First-principles data

compound & case & functional & remark & thermodynamic charge transition level ε(+2/0) referenced to the Si$_{0.25}$Ge$_{0.75}$ valence band maximum [eV] \\
\hline
regular Si-Si bond with added 2 F near the interface of SiO2 on relaxed Si0.25Ge0.75(001) & z = 0.7 Å into Si$_{0.25}$Ge$_{0.75}$, with z = 0 at interface 2 & TASK & one site in one model; one charge is only metastable; the same calculation in HSE06 missed its lab check & -0.96 \\